Simulation summary

Si-Ge oxidation reaction of SiH2(OH)-GeH3 (a molecular model of SiGe) with aqueous peroxyacetic acid, stepwise oxidation mechanism, 3 additional explicit waters, etchant concentration 1 mol/L by ωB97M-V/SMD//B3LYP-D4 (remark: this method missed its lab check; in ωB97M-V/SMD it lies below a neighboring minimum, so is no barrier from that side) => G(TS2, 2 H transfers) − G(separated reactants) at 25 °C 63.4 kJ mol⁻¹
fluorinated anatase TiO2(001), with 4.7 terminal F per nm², etch step HBr(g) → Br (on 1 Ti) + H (on 1 O) (HBr splitting its H-Br bond, starting over Ti and O), 1.28 nm² cell by r²SCAN+rVV10 (remark: not checked against measurements; a higher saddle may lie on the way; the saddle covers only a later part of the step; the saddle covers only part of the step) => reverse reaction barrier 0.75 eV
gas-phase reaction Ga(nBu)Cl2 → GaHCl2 + C4H8, C4H8: 1-butene by ωB97M(2)//PBE0-D3(BJ) (remark: the same calculation in ωB97M-V missed its lab check) => one-step enthalpy of the transition state relative to the reactants at 298 K 176.4 kJ mol⁻¹
C-alloyed SrTiO3 perovskite with 1 C on the Ti sublattice per 4 formula units, stress-free, space group P1, pseudocubic axes a ≤ b ≤ c by DFT (PBEsol) (remark: not checked against measurements) => length of lattice vector a 3.899 Å, b-axis length 3.932 Å, c 3.934 Å, formula unit volume V_fu 60.24 Å3, mean angle subtended at a shared anion by adjacent octahedral cations 158.8 degrees, maximum lattice angle deviation from 90° 2.2 degrees
vacant O site in amorphous In–Ga oxide (In:Ga = 1:2), structure 3, 180 atoms per cell, E_F = E_C, μ = ½E(O2) by r2SCAN meta-GGA (remark: a learned potential made the glass; not checked against measurements) => combined formation (lowest) and long-range migration energy, E_f + E_b, in the +2 charge state 3.37 eV
hydroxylated (-111) surface of monoclinic HfO2 with 2.3 terminal and 2.3 bridging OH groups per nm², Cl atom (bonded to Hf of the surface; accepting an H bond from O) of reacted SiCl4 (split into Cl3Si (on Hf and O) and Cl (on Hf)), at a coverage of 0.76/nm² by r²SCAN ΔSCF on r²SCAN+rVV10 geometries (remark: its lab check passed, but had no case like this; other products may be lower) => Cl 2p3/2 core-electron binding energy (CEBE) from the adsorbate-free substrate's vacuum level on a scale anchored to one measured line 202.73 eV
aqueous conversion of [WO2(C2HO4)(C2H2O4)(OH)(H2O)] (octahedral, singlet, ligand bound by 2 carboxyl O, protonated at carboxyl O ×3) to [WO2(C2HO4)2(H2O)] (octahedral, singlet, ligand bound by 3 carboxyl O, protonated at carboxyl O ×2), balanced by liquid water; ligand, in any protonation state: oxalate by ωB97M-V/SMD//B3LYP-D4 with 12 explicit outer waters and a learned potential's vibrations (remark: not checked against measurements; unsure by about 10 kJ/mol; a species may have a lower form) => standard-state Gibbs free energy change (25 °C) 12.0 kJ mol⁻¹
AlN [P6_3mc], ordered alloy with B substituting for 1 of 8 Al atoms, wurtzite, charge-neutral Al7BN8 supercell, space group P3m1, (10-10)[-12-10] shear, other stress components relaxed by r2SCAN meta-GGA (remark: not checked against measurements; the functionals may not fail in the same way; earlier instabilities weren't tested; the crystal gives way abruptly) => ideal shear strength τ_max (first peak of true stress vs. strain) 15.1 GPa, critical engineering shear strain at the stress peak 12.6 %
amorphous In-Ga-Zn oxide (In:Ga:Zn = 2:1:2), O atom (bonded to 1 In and 3 Zn; 2.84 Å from the defect) at interstitial H (charge -1; as a hydroxyl; nearest metals In at 2.6 Å, In at 2.6 Å, Zn at 2.7 Å, Zn at 2.8 Å and Zn at 3.0 Å) by LAK on r²SCAN geometries (remark: such values missed their lab check; a learned potential made the glass; it may ionize in a larger cell; metals trap two of the electrons, and in HSE06 such forms are almost never as stable as charge +1; includes a lasting rearrangement of the glass) => NQCC C_Q for ¹⁷O -2.85 MHz
amorphous In-Ga-Zn oxide (In:Ga:Zn = 2:1:1), O atom (neighbours Zn at 1.92 Å (which has 4 O), Zn at 2.08 Å (4 O), In at 2.14 Å (5 O), In at 2.15 Å (5 O); 3.33 Å from the defect) at an O vacancy (charge +2; the missing O was bonded to 3 In and 1 Zn; nearest metals Zn at 2.1 Å, In at 2.2 Å, In at 2.8 Å, In at 2.9 Å and Ga at 3.1 Å) by r²SCAN with half a core hole (remark: such values missed their lab check; a learned potential made the glass; includes a lasting rearrangement of the glass) => O K-edge NEXAFS onset shift referenced to the same atom without the defect 0.20 eV, ΔE_centroid (O K-edge XAS, relative to the same atom without the defect) 0.02 eV
pristine Si0.5Ge0.5(100) with buckled dimers in a p(2×2) arrangement, Al atom (in C4H10Al; bonded to 2 C, and to Ge of the surface) of reacted AlEt3 (split into C4H10Al (on Ge) and C2H5 (on Si)), at a coverage of 0.82/nm² by r²SCAN ΔSCF on r²SCAN+rVV10 geometries (remark: its lab check passed, but had no case like this; one random arrangement of the alloy; its calibration, in a metal, may not carry over; other products may be lower) => Al 2p3/2 core-electron binding energy (CEBE) from the adsorbate-free substrate's vacuum level on a scale anchored to one measured line 77.99 eV
180° DW on (21-30) in wurtzite-type AgI, IDB*-type boundary kinked every 2½ cells, advancing by displacement of its kinks by DFT (PBEsol) (remark: not checked against measurements) => ΔP between the adjacent domains 44.3 μC cm⁻²